DFT results

LiBr(100) grown on CuScO2(11-20)
functional: r2SCAN+rVV10
work of separation: 0.763 J/m²
shortest distance across: 1.93 Å
interface dipole: 0.934 eV

ZnTe(110) grown on CaMg2As2(10-11)
functional: r2SCAN+rVV10
work of separation: 0.336 J/m²
shortest distance across: 2.54 Å
interface dipole: 0.922 eV

hexagonal BN(0001) with a BaF2(111) overlayer
functional: r2SCAN+rVV10 with HSE06 band edges
valence offset (film less substrate): -2.44 eV
conduction offset (film less substrate): 0.877 eV

PdTe(10-10) grown on BaZrO3(110)
functional: r2SCAN+rVV10
shortest distance across: 3.23 Å
interface dipole: -0.459 eV

BaO(100) grown on Cu3TaSe4(100)
functional: r2SCAN+rVV10
shortest distance across: 1.84 Å

Mo(100) grown on AlGaN2(010) [wurtzite (10-10)]
functional: r2SCAN+rVV10
remark: this method failed a lab check: work of separation
work of separation: 2.95 J/m²

In0.75Ga0.25As0.8125Sb0.1875/In0.25Al0.75As0.1875Sb0.8125 heterojunction, pseudomorphic on InAs(001)
functional: HSE06+SOC
electron barrier from the first layer into the second: 1.28 eV
hole barrier from the first layer into the second: -0.0613 eV
theoretical first layer's gap: 0.164 eV
theoretical second layer's gap: 1.38 eV

Pnma LaScO3(100) on Fm-3m PbTe(110)
functional: r2SCAN+rVV10 with HSE06 band edges
valence offset (film less substrate): -2.69 eV
conduction offset (film less substrate): 2.77 eV

In(101) grown on Cs2PtC2(10-10)
functional: r2SCAN+rVV10
remark: this method failed a lab check: work of separation
work of separation: 0.305 J/m²

TiB(210) grown on BAs(110), lattice match 2
functional: r2SCAN+rVV10
shortest distance across: 1.65 Å
interface dipole: -0.511 eV

PaSb (space group Pm-3m, no. 221)
functional: r2SCAN+rVV10
volume: 26.5 Å³/atom

TiV11B8C4 (space group Cmmm, no. 65), partner: MgO(001)
functional: r2SCAN meta-GGA
work of adhesion to MgO(001) by r2SCAN: 2.41 J/m²
wetting ratio with MgO(001) by r2SCAN: 0.42

Sr5Cd3Sb3F7 (space group P4/nmm)
functional: r2SCAN+rVV10
shear modulus: 30 GPa
Young's modulus: 77 GPa

SiB3(010) with a BaZrO3(110) overlayer
functional: r2SCAN+rVV10 with HSE06 band edges
valence offset (film less substrate): -2.27 eV
conduction offset (film less substrate): 0.221 eV

TiAl(001) on a HgF2(111) substrate
functional: r2SCAN+rVV10 with HSE06 band edges
remark: this method failed a lab check: a barrier's change between two metals on one substrate
electron barrier: -0.0418 eV
hole barrier: 2.53 eV

YN(100) grown on AlAsO4(01-12)
functional: r2SCAN+rVV10
shortest distance across: 1.87 Å

β-W(110) grown on KNbO3(010)
functional: r2SCAN+rVV10
shortest distance across: 1.89 Å
interface dipole: 0.513 eV

film of AlO0.33N0.78 on GaN
functional: r2SCAN meta-GGA
remark: a learned potential made the glass
insulator density: 2.86 g/cm³
insulator's optical permittivity: 3.76

Ir(001) on MgF2(110) (rutile structure)
functional: r2SCAN+rVV10
remark: this method failed a lab check: a work of adhesion's change between two substrates
work of separation: 0.670 J/m²
work of adhesion (at most twice the metal's surface energy): 0.671 J/m²
contact angle: 144 degrees

Hf2SiB (space group I4_1md, no. 109)
functional: r2SCAN meta-GGA
energy of formation: -0.76 eV/atom

cubic CdS(110) with a RbF(100) overlayer
functional: r2SCAN+rVV10 with HSE06 band edges
valence offset (film less substrate): -2.75 eV
conduction offset (film less substrate): 2.88 eV

alpha-Ge
functional: r2SCAN meta-GGA
density: 5.28 g/cm³
energy above competing phases: 1 meV/atom
cohesive energy: 3.88 eV/atom
observed: density = 5.32 g/cm³ (diamond, 298 K), cohesive energy = 3.85 eV per atom (diamond, 0 K)

MgF2(100) grown on tetragonal GeO2(100), lattice match 3
functional: r2SCAN+rVV10
work of separation: 0.180 J/m²
shortest distance across: 2.70 Å
interface dipole: -0.0291 eV

K2Te(110) grown on CsPbCl3(110)
functional: r2SCAN+rVV10
work of separation: 0.579 J/m²
shortest distance across: 3.05 Å
interface dipole: -0.530 eV